DFT results

When B19 TiAu (biaxially strained by +1% in the (001) plane) is calculated with r2SCAN+SOC (remark: doubtful: the average over energy may be far from the value at the Fermi level itself, and can even change the other way), the average DOS within approximately ±0.2 eV of the Fermi level is 0.744 states/eV per atom.
We ran WC on CdY2Ag (space group P4/mmm) (+2.4% biaxial strain in the (001) plane) and found that its average DOS within approximately ±0.2 eV of the Fermi level is 0.932 states/eV per atom, its Fermi velocity averaged over the Fermi surface is 3.008 10⁵ m/s and its average in-plane normal stress (+ tensile, − compressive) is 1.883 GPa.
We ran SCAN+rVV10 on CrB-type niobium monoboride and found that its average DOS within approximately ±0.2 eV of the Fermi level is 0.222 states/eV per atom and its Fermi velocity averaged over the Fermi surface is 6.242 10⁵ m/s.
We ran vdW-DF-cx on IrAl3 (space group Cmcm) and found that its average DOS within approximately ±0.2 eV of the Fermi level is 0.222 states/eV per atom.
When Pd4CuGaAs (space group P4/mmm, No. 123) is calculated with r2SCAN-L (remark: doubtful), the average DOS within approximately ±0.2 eV of the Fermi level is 0.503 states/eV per atom.
When inverse Heusler Fe2CoGe is calculated with GGA-PBEsol, the average DOS within approximately ±0.2 eV of the Fermi level is 0.471 states/eV per atom, the Fermi velocity averaged over the Fermi surface is 3.832 10⁵ m/s, the DOS spin polarization near EF is 30.27 %, the Voigt–Reuss–Hill shear modulus is 86.67 GPa, the Hill Young's modulus EH is 230.6 GPa and the elastic stiffness c11 is 283.9 GPa.
We ran GGA-PBEsol on TaV2Mo5 (space group I4/mmm, No. 139) (using the TaNb2Mo5 cell parameters) and found that its average DOS within approximately ±0.2 eV of the Fermi level is 0.587 states/eV per atom.
We ran AM05 on YNiSi (space group P-6m2) (on the lattice of YAuSi) and found that its average DOS within approximately ±0.2 eV of the Fermi level is 0.714 states/eV per atom, its Fermi velocity averaged over the Fermi surface is 3.991 10⁵ m/s and its largest single-site spin moment (m_max) is 0.000 Bohr magnetons.
We ran HSE on Mg6Pd2Ga (space group P-3m1, No. 164) and found that its average DOS within approximately ±0.2 eV of the Fermi level is 0.247 states/eV per atom.
We ran MS-B86bl on Ti2WNi (space group Fm-3m) and found that its average DOS within approximately ±0.2 eV of the Fermi level is 0.462 states/eV per atom and its Fermi velocity averaged over the Fermi surface is 3.116 10⁵ m/s.
When BaCu2Ga2 (space group I4/mmm, No. 139) is calculated with r²SCAN, the average DOS within approximately ±0.2 eV of the Fermi level is 0.467 states/eV per atom, the intraband plasma frequency ωp (isotropic average) is 5.314 eV, the basal-plane Drude plasma energy ħω_p is 5.968 eV, the unscreened plasma frequency along c is 3.670 eV, the direction-averaged resistivity scaling figure of merit (ρ0λ) is 12.94 10⁻¹⁶ Ω m² and the basal-plane ρλ is 10.35 10⁻¹⁶ Ω m².
When La2PdCu (space group Amm2, No. 38) is calculated with LDA, the average DOS within approximately ±0.2 eV of the Fermi level is 1.025 states/eV per atom and the Fermi velocity averaged over the Fermi surface is 2.870 10⁵ m/s.